Simulation summary

| Compound | Symmetry | System | Functional | Energy relative to the rocksalt structure [meV/atom] |
|---|---|---|---|---|
| SrO | P6<sub>3</sub>/mmc | initial space group P63/mmc | RPA@r2SCAN | 95.93 |